NaNb<sub>2</sub>RbSe<sub>4</sub> (space group No. 164) was studied in HSE06 with spin-orbit coupling where it matters, over all directions, where its conduction-band effective mass equals 0.87 m0.

Cu3PSe2S2 (space group Pmn21) was studied in HSE06 with spin-orbit coupling where it matters, over all directions, where its conduction-band effective mass equals 0.69 m0.